Relaxed structures from a DFT study of O on C's site next to a vacancy of C in SiC (P63mc)

They can include metastable forms and reference structures, such as a clean host or a free molecule. Learned potentials proposed many of the starting structures, and made any amorphous part.

A periodic cell (C78OSi80, charge -1, net moment 1 μB), relaxed in HSE06:
159
Lattice="-6.1558 10.6622 0 7.6948 -2.6655 -10.0772 -12.3116 -5.3311 0" pbc="T T T"
Si -3.08 -5.326 -10.075
Si 0.015 -5.304 -10.057
Si -1.538 -2.669 -10.075
Si 1.532 -2.665 -10.06
Si 4.631 -2.658 -10.065
Si -6.161 -0.018 -10.075
Si -3.078 -0.021 -10.072
Si 0.004 -0.006 -10.072
Si 3.077 0.003 -10.075
Si -4.644 2.608 -10.074
Si -1.513 2.617 -10.074
Si -7.677 2.665 -10.076
Si -0.009 5.362 -10.063
Si -3.075 5.509 -9.248
C -6.151 -5.301 -8.185
C -3.096 -5.327 -8.184
C -7.694 -2.661 -8.186
C -4.616 -2.659 -8.185
C -1.549 -2.659 -8.184
C 1.497 -2.593 -8.176
C 4.66 -2.588 -8.18
C -9.209 0 -8.189
C -6.151 -0.014 -8.185
C -3.079 -0.005 -8.185
C -0.007 0.018 -8.186
C 3.076 0.019 -8.184
C -4.612 2.631 -8.219
C -1.548 2.643 -8.22
C -10.761 2.674 -8.191
C -7.687 2.665 -8.191
C 1.538 2.674 -8.192
C -6.218 5.338 -8.182
C 0.065 5.341 -8.189
Si -4.597 4.474 -7.674
Si -1.559 4.482 -7.678
Si -3.077 7.17 -7.657
Si -4.625 -6.213 -7.562
Si -3.081 -3.551 -7.552
Si -6.151 -3.54 -7.55
Si -0.004 -3.547 -7.56
Si -7.686 -0.89 -7.552
Si -1.537 -0.885 -7.553
Si 1.527 -0.859 -7.551
Si 4.628 -0.854 -7.555
Si -9.227 1.777 -7.564
Si -6.15 1.767 -7.565
Si -3.077 1.778 -7.56
Si -0.007 1.787 -7.568
Si 3.077 1.787 -7.556
Si -7.709 4.447 -7.558
Si 1.557 4.452 -7.559
Si 0.004 7.116 -7.57
Si -4.612 -0.893 -7.545
C -7.696 -6.211 -5.657
C -9.228 -3.547 -5.656
C -10.763 -0.889 -5.665
C -7.687 -0.89 -5.654
C -1.539 -0.888 -5.655
C 1.54 -0.878 -5.657
C -12.309 1.776 -5.672
C -9.231 1.774 -5.666
C -6.151 1.767 -5.668
C -3.078 1.773 -5.668
C 0 1.781 -5.672
C -10.776 4.441 -5.661
C -7.702 4.436 -5.661
C -4.624 4.438 -5.705
C -1.535 4.442 -5.709
C -6.164 7.11 -5.662
C -3.08 7.097 -5.72
C -6.151 -3.552 -5.647
C -3.081 -3.556 -5.649
C -4.612 -0.901 -5.639
Si -4.618 2.677 -5.058
Si -1.538 2.681 -5.062
Si -6.148 5.323 -5.061
Si -3.08 5.32 -5.1
Si -0.008 5.321 -5.066
Si -4.612 7.992 -5.066
Si -1.547 7.987 -5.072
Si -9.234 -5.325 -5.036
Si -6.158 -5.334 -5.042
Si -7.688 -2.661 -5.019
Si -4.614 -2.676 -4.999
Si -1.54 -2.663 -5.024
Si -9.23 -0.003 -5.037
Si -6.149 -0.007 -5.018
Si -3.076 -0.001 -5.02
Si 0 0.006 -5.037
Si -10.774 2.658 -5.049
Si -7.689 2.659 -5.045
Si 1.538 2.67 -5.042
Si -9.233 5.325 -5.044
C -10.772 -2.666 -3.152
C -12.314 -0.004 -3.164
C -13.857 2.656 -3.171
C -10.771 2.655 -3.157
C -7.688 2.654 -3.155
C -4.617 2.664 -3.159
C -1.542 2.666 -3.163
C -6.159 5.33 -3.159
C -3.082 5.329 -3.181
C -4.613 7.995 -3.166
C -9.229 -5.33 -3.145
C -7.682 -2.665 -3.127
C -4.614 -2.704 -3.074
C -9.23 -0.005 -3.149
C -6.146 -0.018 -3.128
C -3.082 -0.013 -3.13
C 0 0.002 -3.148
C -12.313 5.316 -3.14
C -9.231 5.315 -3.141
C -7.704 8 -3.131
Si -10.771 6.169 -2.562
Si -10.771 -4.441 -2.518
Si -7.694 -4.438 -2.517
Si -12.316 -1.778 -2.527
Si -9.231 -1.781 -2.51
Si -13.858 0.878 -2.538
Si -10.775 0.876 -2.525
Si -7.687 0.877 -2.509
Si -4.614 0.888 -2.505
Si -1.542 0.89 -2.514
Si -15.389 3.549 -2.528
Si -12.318 3.527 -2.532
Si -9.227 3.529 -2.525
Si -6.152 3.552 -2.525
Si -3.08 3.556 -2.533
Si -7.69 6.225 -2.525
Si -4.615 6.218 -2.537
Si -6.154 8.884 -2.518
Si -6.14 -1.788 -2.417
Si -3.087 -1.784 -2.42
O -10.775 5.856 -0.785
C -10.754 -4.439 -0.624
C -12.312 -1.772 -0.629
C -9.243 -1.781 -0.622
C -13.858 0.881 -0.635
C -10.776 0.881 -0.628
C -7.703 0.899 -0.622
C -4.616 0.898 -0.611
C -1.523 0.911 -0.624
C -12.315 3.527 -0.635
C -9.235 3.537 -0.631
C -15.378 3.553 -0.629
C -6.161 3.56 -0.627
C -3.081 3.559 -0.631
C -13.806 6.226 -0.625
C -7.736 6.23 -0.63
C -4.627 6.223 -0.634
C -9.22 8.91 -0.55
C -6.139 8.886 -0.628
C -6.162 -1.76 -0.546
Si -12.304 -5.327 -0.004
Si -13.849 -2.654 -0.001
Si -12.315 -0.002 -0.002
Si -16.923 2.669 -0.002
Si -6.17 5.335 -0.002
Si -3.087 5.329 -0.003

A periodic cell (C78OSi80), relaxed in HSE06:
159
Lattice="-6.1558 10.6622 0 7.6948 -2.6655 -10.0772 -12.3116 -5.3311 0" pbc="T T T"
Si -3.044 -5.355 -10.063
Si -6.133 -5.343 -10.072
Si -4.615 -2.669 -10.075
Si -1.543 -2.662 -10.075
Si 1.548 -2.658 -10.074
Si 4.639 -2.67 -10.075
Si -0.01 0.001 -10.07
Si 3.087 -0.001 -10.072
Si -10.727 2.644 -10.065
Si -1.555 2.67 -10.073
Si 1.533 2.659 -10.072
C -3.019 -5.368 -8.176
C -6.12 -5.349 -8.185
C -7.694 -2.682 -8.188
C 4.65 -2.671 -8.189
C -4.624 -2.644 -8.184
C -1.546 -2.646 -8.189
C 1.558 -2.637 -8.19
C -9.274 -0.088 -8.197
C -3.121 0.024 -8.191
C -0.021 -0.002 -8.186
C 3.088 0 -8.188
C -6.246 0.077 -8.22
C -10.682 2.633 -8.177
C 1.507 2.636 -8.186
C -4.751 2.71 -8.216
C -1.596 2.666 -8.182
C -3.075 5.342 -8.191
C -0.003 5.318 -8.188
C -6.11 5.416 -8.2
Si -6.805 2.153 -8.058
Si -4.562 -6.249 -7.559
Si -6.148 -3.561 -7.568
Si -3.069 -3.559 -7.562
Si 0.011 -3.513 -7.567
Si -7.699 -0.889 -7.588
Si -1.574 -0.871 -7.562
Si 1.539 -0.873 -7.563
Si 4.638 -0.893 -7.565
Si -4.693 -0.814 -7.587
Si -3.203 1.805 -7.582
Si -0.043 1.77 -7.56
Si 3.071 1.775 -7.565
Si -1.552 4.445 -7.563
Si 1.518 4.406 -7.561
Si -4.63 4.456 -7.584
Si -3.064 7.115 -7.566
Si 0.048 7.095 -7.561
Si -9.12 1.656 -7.532
Si -7.55 4.418 -7.538
C -7.688 -6.224 -5.675
C -6.156 -3.552 -5.673
C -9.235 -3.544 -5.672
C -3.081 -3.546 -5.665
C -10.776 -0.899 -5.662
C -1.556 -0.879 -5.664
C 1.536 -0.881 -5.671
C -7.687 -0.848 -5.675
C -4.649 -0.84 -5.672
C -12.293 1.767 -5.668
C -3.144 1.783 -5.668
C -0.025 1.776 -5.663
C -10.754 4.433 -5.665
C -4.648 4.424 -5.667
C -1.547 4.441 -5.664
C -6.16 7.118 -5.671
C -3.08 7.101 -5.672
C -9.211 1.755 -5.62
C -7.67 4.442 -5.622
O -6.165 1.788 -5.348
Si -6.144 -5.337 -5.056
Si -7.691 -2.653 -5.056
Si -4.628 -2.655 -5.05
Si 3.083 0.002 -5.055
Si -4.62 8 -5.053
Si -1.528 7.988 -5.055
Si -1.543 -2.659 -5.041
Si -9.246 -0.012 -5.02
Si -6.169 -0.024 -4.995
Si -3.09 0.007 -5.038
Si -0.006 0 -5.04
Si -10.765 2.66 -5.028
Si -7.735 2.693 -4.985
Si -4.604 2.696 -4.988
Si -1.561 2.669 -5.04
Si 1.529 2.658 -5.038
Si -9.231 5.336 -5.03
Si -3.083 5.326 -5.041
Si 0 5.324 -5.039
Si -6.157 5.353 -5.021
C -9.223 -5.337 -3.175
C -4.618 -2.656 -3.161
C -7.692 -2.648 -3.178
C -12.309 -0.009 -3.151
C -13.841 2.654 -3.176
C -12.301 5.33 -3.177
C -3.079 5.326 -3.154
C -7.696 7.997 -3.152
C -4.625 7.987 -3.176
C -10.77 -2.677 -3.148
C -9.236 -0.007 -3.137
C -6.158 0.012 -3.139
C -3.077 0.004 -3.149
C 0.007 -0.005 -3.149
C -10.774 2.666 -3.143
C -7.697 2.668 -3.128
C -4.623 2.671 -3.133
C -1.541 2.66 -3.149
C -9.235 5.335 -3.145
C -6.154 5.336 -3.138
Si -7.678 -4.43 -2.568
Si -15.39 3.532 -2.566
Si -10.754 -4.457 -2.518
Si -12.304 -1.785 -2.512
Si -9.233 -1.783 -2.516
Si -6.155 -1.779 -2.519
Si -3.076 -1.777 -2.519
Si -13.846 0.884 -2.524
Si -10.778 0.888 -2.512
Si -7.707 0.887 -2.499
Si -4.607 0.888 -2.503
Si -1.526 0.883 -2.512
Si -12.318 3.558 -2.526
Si -9.248 3.563 -2.504
Si -6.16 3.566 -2.497
Si -3.067 3.557 -2.506
Si -10.775 6.224 -2.525
Si -7.698 6.223 -2.511
Si -4.614 6.219 -2.516
Si -6.151 8.879 -2.522
C -15.399 3.502 -0.712
C -13.816 6.257 -0.714
C -10.727 -4.469 -0.609
C -12.288 -1.792 -0.614
C -9.225 -1.774 -0.625
C -6.146 -1.763 -0.632
C -13.845 0.876 -0.635
C -10.775 0.894 -0.621
C -7.694 0.891 -0.616
C -4.602 0.889 -0.619
C -1.508 0.875 -0.616
C -6.157 3.547 -0.614
C -3.065 3.544 -0.618
C -12.328 3.565 -0.636
C -9.243 3.556 -0.617
C -10.773 6.226 -0.635
C -7.7 6.214 -0.618
C -4.618 6.201 -0.626
C -9.228 8.884 -0.627
C -6.15 8.871 -0.628
Si -15.295 5.276 -0.091
Si -7.683 -2.656 -0.013
Si -15.382 -0.006 0
Si -13.871 2.665 -0.014
Si -10.796 2.676 -0.003
Si -12.332 5.352 -0.014
Si -10.77 7.999 -0.003
Si -7.691 7.991 0
Si -4.613 7.978 -0.012

A periodic cell (C78OSi80, charge +2), relaxed in HSE06:
159
Lattice="-6.1558 10.6622 0 7.6948 -2.6655 -10.0772 -12.3116 -5.3311 0" pbc="T T T"
Si 1.537 -2.668 -10.075
Si 4.612 -2.681 -10.071
Si -0.004 0.001 -10.074
Si 3.077 0.001 -10.068
Si 6.156 -0.005 -10.075
Si -1.581 2.652 -10.074
Si 1.525 2.671 -10.073
Si -3.109 5.3 -10.075
Si -0.008 5.324 -10.073
C -6.149 -5.332 -8.191
C -3.063 -5.329 -8.191
C -4.609 -2.656 -8.19
C -1.537 -2.664 -8.191
C 1.544 -2.667 -8.188
C 4.624 -2.682 -8.186
C -7.676 -2.625 -8.189
C -9.208 0.017 -8.201
C -3.097 0.028 -8.199
C -0.003 0.007 -8.187
C 3.084 0.012 -8.186
C -6.079 0.066 -8.235
Si -5.813 1.975 -8.181
C -10.727 2.664 -8.19
C -7.598 2.701 -8.236
C -1.59 2.669 -8.172
C 1.529 2.677 -8.187
C -6.139 5.302 -8.2
C -3.098 5.282 -8.174
C 0.004 5.327 -8.185
Si -4.604 -6.219 -7.568
Si -3.076 -3.554 -7.56
Si -6.151 -3.547 -7.568
Si 0.01 -3.545 -7.555
Si -4.612 -0.88 -7.568
Si -1.529 -0.884 -7.554
Si 1.544 -0.881 -7.56
Si 4.62 -0.89 -7.565
Si -7.65 -0.821 -7.582
Si -9.153 1.784 -7.582
Si 3.086 1.8 -7.564
Si -7.684 4.444 -7.569
Si 1.556 4.456 -7.561
Si -3.08 7.103 -7.552
Si 0.027 7.105 -7.563
Si -3.038 1.738 -7.454
Si -0.003 1.777 -7.547
Si -1.531 4.445 -7.539
Si -4.63 4.496 -7.457
C -7.695 -6.223 -5.678
C -3.076 -3.553 -5.664
C -9.228 -3.535 -5.675
C -6.153 -3.547 -5.677
C -10.758 -0.879 -5.668
C -4.626 -0.854 -5.662
C -1.545 -0.887 -5.662
C 1.534 -0.887 -5.673
C -7.662 -0.83 -5.682
C -12.289 1.775 -5.673
C -9.166 1.778 -5.682
C -0.009 1.781 -5.658
C -10.762 4.442 -5.677
C -7.668 4.418 -5.663
C -6.156 7.104 -5.663
C -3.083 7.093 -5.667
C -3.104 1.77 -5.604
C -4.636 4.421 -5.608
C -1.537 4.441 -5.649
O -6.138 1.787 -5.358
Si -6.155 -5.332 -5.064
Si -7.683 -2.645 -5.064
Si 3.077 0.005 -5.063
Si -10.747 2.667 -5.063
Si -1.533 7.992 -5.061
Si -10.768 -2.657 -5.042
Si -4.624 -2.672 -5.035
Si -1.542 -2.667 -5.032
Si -12.297 0.005 -5.038
Si -9.224 0.006 -5.04
Si -6.147 -0.033 -4.981
Si -3.072 -0.022 -5.003
Si 0 0 -5.036
Si -7.718 2.691 -4.982
Si -4.594 2.678 -4.954
Si -1.525 2.678 -5.002
Si -9.241 5.329 -5.035
Si -6.171 5.348 -5.005
Si -3.062 5.334 -5.009
Si -4.615 8 -5.039
C -9.249 -5.332 -3.186
C -10.773 -2.662 -3.157
C -7.694 -2.643 -3.188
C -12.308 -0.002 -3.153
C -9.229 0.003 -3.155
C -0.007 -0.003 -3.153
C -13.859 2.652 -3.184
C -10.753 2.655 -3.186
C -12.323 5.324 -3.183
C -4.622 7.995 -3.155
C -4.623 -2.674 -3.144
C -6.152 0.005 -3.132
C -3.081 -0.01 -3.128
C -7.688 2.666 -3.132
C -4.62 2.663 -3.114
C -1.54 2.664 -3.129
C -9.244 5.33 -3.144
C -6.165 5.334 -3.131
C -3.082 5.327 -3.138
C -7.7 7.993 -3.145
Si -7.717 -4.427 -2.597
Si -12.309 3.528 -2.596
Si -10.78 -4.442 -2.537
Si -12.306 -1.775 -2.512
Si -9.234 -1.777 -2.529
Si -6.16 -1.788 -2.517
Si -3.084 -1.792 -2.503
Si -13.848 0.885 -2.529
Si -10.771 0.888 -2.527
Si -7.702 0.884 -2.502
Si -4.609 0.88 -2.487
Si -1.537 0.881 -2.505
Si -15.389 3.556 -2.547
Si -9.244 3.556 -2.517
Si -6.159 3.565 -2.488
Si -3.069 3.559 -2.492
Si -10.801 6.203 -2.518
Si -7.711 6.221 -2.504
Si -4.62 6.226 -2.51
Si -6.159 8.883 -2.518
C -12.309 3.486 -0.739
C -13.908 6.256 -0.74
C -10.793 -4.439 -0.644
C -12.311 -1.779 -0.621
C -9.234 -1.774 -0.629
C -6.162 -1.779 -0.625
C -13.857 0.87 -0.639
C -10.771 0.886 -0.627
C -7.695 0.889 -0.617
C -4.619 0.885 -0.608
C -1.546 0.878 -0.615
C -9.24 3.549 -0.625
C -15.384 3.558 -0.65
C -6.16 3.556 -0.609
C -3.081 3.553 -0.61
C -10.847 6.176 -0.589
C -7.727 6.211 -0.609
C -4.626 6.221 -0.621
C -9.256 8.86 -0.608
C -6.163 8.879 -0.624
Si -13.84 2.646 -0.064
Si -12.467 5.242 -0.144
Si -15.402 5.352 -0.066
Si -10.773 -2.666 -0.008
Si -7.699 -2.672 -0.035
Si -12.312 -0.002 -0.006
Si -9.236 -0.001 -0.006
Si -10.781 2.665 -0.034
Si -3.082 5.335 -0.001
Si -4.613 8.002 -0.014
Si -6.156 10.657 -0.004

A periodic cell (C78OSi80, charge +3, net moment 1 μB), relaxed in HSE06:
159
Lattice="-6.1558 10.6622 0 7.6948 -2.6655 -10.0772 -12.3116 -5.3311 0" pbc="T T T"
Si -6.146 -5.338 -10.073
Si 1.545 -2.662 -10.075
Si 4.63 -2.669 -10.076
Si -0.001 0.002 -10.07
Si 3.082 -0.002 -10.07
Si -1.537 2.666 -10.076
Si 1.537 2.664 -10.075
C -3.067 -5.352 -8.184
C -6.146 -5.333 -8.184
C -7.698 -2.662 -8.187
C -1.544 -2.658 -8.188
C 1.542 -2.667 -8.189
C 4.63 -2.666 -8.187
C -4.63 -2.645 -8.187
C -9.223 0.005 -8.202
C -6.208 0.041 -8.224
C -3.098 0.012 -8.192
C -0.008 0.004 -8.185
C 3.079 -0.001 -8.185
C -10.73 2.67 -8.185
C -4.686 2.69 -8.221
C -1.576 2.666 -8.184
C 1.53 2.666 -8.187
C -6.158 5.32 -8.203
C -3.086 5.33 -8.188
C -0.002 5.328 -8.187
Si -6.394 1.91 -8.094
Si -6.16 -3.552 -7.559
Si -0.002 -3.525 -7.554
Si -7.698 -0.892 -7.566
Si -1.549 -0.874 -7.555
Si 1.535 -0.883 -7.557
Si 4.619 -0.887 -7.557
Si -4.638 -0.845 -7.567
Si -3.13 1.777 -7.566
Si -0.022 1.778 -7.554
Si 3.072 1.776 -7.558
Si -4.619 4.448 -7.563
Si -1.549 4.44 -7.556
Si 1.516 4.428 -7.551
Si -3.074 7.106 -7.558
Si -4.62 -6.215 -7.542
Si -3.082 -3.521 -7.549
Si -9.348 1.683 -7.474
Si -7.677 4.609 -7.472
Si -0.006 7.094 -7.55
C -7.692 -6.223 -5.667
C -9.234 -3.543 -5.666
C -6.156 -3.549 -5.667
C -3.08 -3.549 -5.662
C -10.768 -0.89 -5.661
C -1.547 -0.883 -5.66
C 1.536 -0.886 -5.665
C -7.68 -0.848 -5.67
C -4.639 -0.844 -5.668
C -12.294 1.772 -5.663
C -3.129 1.776 -5.666
C -0.017 1.777 -5.661
C -10.766 4.441 -5.659
C -4.642 4.414 -5.665
C -1.542 4.441 -5.662
C -6.161 7.105 -5.667
C -3.08 7.097 -5.667
C -9.195 1.771 -5.639
C -7.673 4.42 -5.639
O -6.17 1.787 -5.393
Si 3.079 0.001 -5.053
Si -6.16 -5.329 -5.047
Si -7.691 -2.662 -5.046
Si -4.629 -2.658 -5.038
Si -1.54 -2.658 -5.031
Si -9.237 -0.026 -5.013
Si -6.158 -0.042 -4.981
Si -3.076 0.002 -5.027
Si -0.001 0.001 -5.036
Si -10.782 2.679 -5.017
Si -7.713 2.679 -4.972
Si -4.579 2.693 -4.977
Si -1.548 2.67 -5.033
Si 1.532 2.658 -5.036
Si -9.255 5.342 -5.016
Si -6.135 5.349 -5.011
Si -3.073 5.326 -5.034
Si 0 5.325 -5.033
Si -4.616 7.998 -5.048
Si -1.535 7.991 -5.049
C -9.224 -5.336 -3.163
C -7.691 -2.652 -3.165
C -4.615 -2.657 -3.155
C -13.841 2.654 -3.165
C -12.3 5.331 -3.165
C -3.08 5.324 -3.151
C -4.623 7.988 -3.165
C -10.769 -2.674 -3.142
C -12.306 -0.009 -3.149
C -9.231 0 -3.141
C -6.154 0.01 -3.135
C -3.074 0.002 -3.144
C 0.008 -0.001 -3.142
C -10.766 2.663 -3.146
C -7.69 2.665 -3.133
C -4.621 2.664 -3.132
C -1.541 2.661 -3.146
C -9.227 5.331 -3.146
C -6.155 5.33 -3.14
C -7.694 7.996 -3.148
Si -7.68 -4.433 -2.574
Si -15.388 3.535 -2.575
Si -10.759 -4.452 -2.528
Si -12.308 -1.785 -2.515
Si -9.234 -1.781 -2.52
Si -6.152 -1.782 -2.514
Si -3.073 -1.776 -2.515
Si -13.846 0.877 -2.531
Si -10.776 0.884 -2.514
Si -7.7 0.884 -2.496
Si -4.603 0.885 -2.498
Si -1.53 0.886 -2.512
Si -12.312 3.554 -2.534
Si -9.241 3.56 -2.503
Si -6.152 3.564 -2.493
Si -3.066 3.556 -2.504
Si -10.768 6.227 -2.528
Si -7.693 6.225 -2.51
Si -4.611 6.219 -2.517
Si -6.154 8.882 -2.524
C -15.388 3.505 -0.683
C -13.811 6.245 -0.683
C -10.726 -4.468 -0.588
C -12.295 -1.792 -0.615
C -9.228 -1.774 -0.625
C -6.151 -1.773 -0.623
C -13.844 0.865 -0.636
C -10.772 0.889 -0.623
C -7.692 0.89 -0.615
C -4.607 0.887 -0.615
C -1.517 0.882 -0.615
C -3.071 3.547 -0.616
C -12.313 3.555 -0.639
C -9.234 3.554 -0.619
C -6.154 3.552 -0.613
C -10.757 6.227 -0.636
C -7.693 6.217 -0.619
C -4.615 6.213 -0.622
C -9.23 8.885 -0.622
C -6.153 8.878 -0.626
Si -15.3 5.279 -0.175
Si -13.846 2.635 -0.057
Si -12.289 5.342 -0.055
Si -10.75 -2.672 -0.008
Si -7.691 -2.653 -0.03
Si -12.304 -0.008 -0.004
Si -9.233 0.006 -0.001
Si -10.774 2.666 -0.007
Si -18.448 5.314 -0.008
Si -3.076 5.324 -0.001
Si -10.767 8 -0.003
Si -7.696 7.992 -0.003
Si -4.624 7.986 -0.03

A periodic cell (C78OSi80, charge +4), relaxed in HSE06:
159
Lattice="-6.1558 10.6622 0 7.6948 -2.6655 -10.0772 -12.3116 -5.3311 0" pbc="T T T"
C -3.071 -5.356 -8.197
C -6.151 -5.333 -8.189
C -7.697 -2.669 -8.189
C -4.623 -2.661 -8.189
C -1.539 -2.663 -8.193
C 1.543 -2.666 -8.194
C 4.626 -2.663 -8.192
C -9.223 -0.002 -8.199
C -6.184 0.03 -8.166
C -3.086 0.005 -8.191
C -0.003 0.001 -8.193
C 3.078 -0.001 -8.192
C -10.74 2.673 -8.198
C -4.664 2.674 -8.165
C -1.557 2.666 -8.19
C 1.535 2.665 -8.192
C -6.149 5.324 -8.201
C -3.08 5.333 -8.191
C -0.001 5.331 -8.191
Si -6.159 -3.558 -7.559
Si -3.074 -3.532 -7.556
Si 0.003 -3.525 -7.555
Si -7.704 -0.91 -7.562
Si -4.61 -0.881 -7.563
Si -1.538 -0.882 -7.56
Si 1.538 -0.884 -7.561
Si 4.616 -0.887 -7.56
Si -6.209 1.804 -7.622
Si -3.084 1.77 -7.563
Si -0.01 1.775 -7.562
Si 3.071 1.771 -7.562
Si -1.543 4.442 -7.56
Si 1.515 4.427 -7.554
Si -4.604 4.46 -7.56
Si -3.073 7.111 -7.56
Si -0.011 7.096 -7.554
Si -4.624 -6.215 -7.55
Si -9.347 1.689 -7.506
Si -7.677 4.589 -7.506
C -7.696 -6.22 -5.663
C -9.239 -3.551 -5.665
C -6.157 -3.553 -5.665
C -3.075 -3.553 -5.667
C -10.773 -0.887 -5.665
C -7.698 -0.877 -5.669
C -4.622 -0.867 -5.669
C -1.546 -0.887 -5.666
C 1.535 -0.887 -5.665
C -12.303 1.776 -5.665
C -9.21 1.769 -5.664
O -6.217 1.8 -5.704
C -3.102 1.771 -5.669
C -0.01 1.776 -5.668
C -10.77 4.442 -5.663
C -7.676 4.428 -5.664
C -4.628 4.441 -5.667
C -1.54 4.444 -5.664
C -6.157 7.108 -5.666
C -3.078 7.108 -5.667
Si 3.075 -0.002 -5.052
Si -6.163 -5.332 -5.043
Si -7.7 -2.687 -5.041
Si -4.621 -2.68 -5.033
Si -1.538 -2.659 -5.034
Si -6.162 -0.141 -4.993
Si -9.245 -0.025 -5.019
Si -3.068 -0.005 -5.024
Si -0.004 -0.001 -5.045
Si -10.794 2.68 -5.025
Si -7.764 2.705 -5.007
Si -4.485 2.749 -4.985
Si -1.526 2.675 -5.034
Si 1.531 2.663 -5.044
Si -9.258 5.344 -5.024
Si -3.057 5.347 -5.03
Si -0.002 5.331 -5.033
Si -6.139 5.355 -5.016
Si -4.614 8.002 -5.044
Si -1.538 7.998 -5.044
C -10.777 -2.66 -3.153
C -7.695 -2.659 -3.154
C -4.616 -2.664 -3.151
C -6.157 0.02 -3.165
C -0.006 -0.001 -3.154
C -13.846 2.663 -3.152
C -10.769 2.664 -3.15
C -7.677 2.657 -3.172
C -4.633 2.659 -3.161
C -1.543 2.665 -3.15
C -12.307 5.33 -3.152
C -7.696 7.997 -3.152
C -4.621 7.994 -3.153
C -9.235 -5.33 -3.143
C -12.314 0.001 -3.147
C -9.237 0.001 -3.149
C -3.078 0 -3.149
C -9.231 5.331 -3.15
C -6.158 5.334 -3.147
C -3.079 5.332 -3.147
Si -10.792 -4.433 -2.562
Si -7.68 -4.435 -2.56
Si -15.391 3.535 -2.562
Si -12.316 -1.773 -2.518
Si -9.24 -1.777 -2.523
Si -6.152 -1.788 -2.518
Si -3.075 -1.778 -2.515
Si -13.85 0.889 -2.515
Si -10.781 0.887 -2.515
Si -7.706 0.884 -2.513
Si -4.603 0.883 -2.513
Si -1.539 0.89 -2.517
Si -12.313 3.554 -2.521
Si -9.241 3.559 -2.518
Si -6.156 3.568 -2.511
Si -3.064 3.563 -2.511
Si -10.774 6.22 -2.515
Si -7.697 6.227 -2.514
Si -4.615 6.221 -2.516
Si -6.16 8.884 -2.525
C -10.787 -4.433 -0.624
C -12.312 -1.777 -0.621
C -9.236 -1.772 -0.629
C -6.158 -1.772 -0.63
C -13.855 0.895 -0.613
C -10.775 0.89 -0.625
C -7.694 0.891 -0.631
C -4.616 0.89 -0.63
C -1.536 0.888 -0.623
C -15.393 3.541 -0.623
C -12.314 3.556 -0.621
C -9.231 3.552 -0.631
C -6.157 3.554 -0.63
C -3.081 3.552 -0.626
C -13.841 6.231 -0.625
C -10.782 6.219 -0.616
C -7.7 6.22 -0.624
C -4.619 6.221 -0.624
C -9.236 8.885 -0.625
C -6.16 8.884 -0.628
Si -15.393 5.333 -0.346
Si -10.771 -2.647 -0.016
Si -7.699 -2.642 -0.02
Si -12.312 0.002 -0.004
Si -9.235 0.01 -0.007
Si -6.154 0.007 -0.004
Si -3.077 -0.001 -0.004
Si -0.013 -0.013 -0.016
Si -13.841 2.665 -0.009
Si -10.768 2.663 -0.008
Si -7.693 2.667 -0.001
Si -4.619 2.665 -0.001
Si -1.54 2.664 -0.001
Si -12.308 5.322 -0.008
Si -9.235 5.33 -0.003
Si -6.162 5.331 -0.004
Si -3.083 5.329 -0.002
Si -10.771 8 -0.004
Si -7.703 7.993 -0.005
Si -4.639 7.989 -0.018
